Within rev-vdW-DF2, the band of the antisymmetric B-H stretch of BH2 bonded to two Si (one mode per cell) at the reacting site after the step B2H6(g) → BH3* + BH3(g) (at the two atoms of one dimer (bare Si and bare Si)) on H/Si<sub>0.25</sub>Ge<sub>0.75</sub>(001)-(2×1) (covered except at the reacting site) (2.5 nm² surface cell) (remark: not checked against measurements; the product may have lower forms) is found to have an infrared band strength per cell for out-of-plane polarisation of 0.0 km/mol.

substitutional Mn on an Mo site at the coincidence interface between tetragonal MoSi<sub>2</sub>(110) and O-terminated α-quartz SiO<sub>2</sub>(0001) (Mo replaced by a solute atom 1.3 Å from the interface, coverage one solute per 1.59 nm², 9 and 7 surface cells matched, relative rotation 19°, SiO<sub>2</sub> strained 4.4% and 4%) was studied in r2SCAN (remark: not checked against measurements; an idealized interface, with no sites tried inside the SiO2; the partner has distorted), where its solute segregation energy, referenced to a substitutional site in bulk MoSi<sub>2</sub> (negative values favour segregation) equals -2.01 eV.

CHC(O)CHCC(ads) → CHCCHCC(ads) + O(ads) on RuAl(110) with mixed Al/Ru termination was studied in rev-vdW-DF2, where its r(C···O) of the scissile bond in the transition structure equals 1.85 angstrom, its magnitude of the imaginary frequency at the transition state in the rigid-slab approximation equals 453 cm-1, its transition-state net Bader charge of the adsorbate equals -2.83 e and its ZPE difference between transition state and initial state equals -0.07 eV.

Within LAK ΔSCF on r²SCAN geometries, a Ga atom (with a share of the trapped electrons; neighbours O at 1.89, 1.92 and 1.94 Å; nearest metal Zn at 2.46 Å; 1.58 Å from the defect) at an O vacancy holding one H (charge -1; as H on metal; the missing O was bonded to 1 Ga and 3 Zn; nearest metals Ga at 1.6 Å, Zn at 1.7 Å, Zn at 2.1 Å, Zn at 2.2 Å and Zn at 3.0 Å) in a-Ga-Zn-O (cation ratio Ga:Zn = 1:5) (remark: not checked against measurements; a learned potential made the glass; it may ionize in a larger cell; metals trap two of the electrons, and in HSE06 such forms are almost never as stable as charge +1; without the cell's charged background, about 0.2 eV higher per unit of positive charge) is found to have an E<sub>B</sub>(Ga 2p) − ⟨E<sub>B</sub>(Ga 2p, defect-free film)⟩ of -0.81 eV.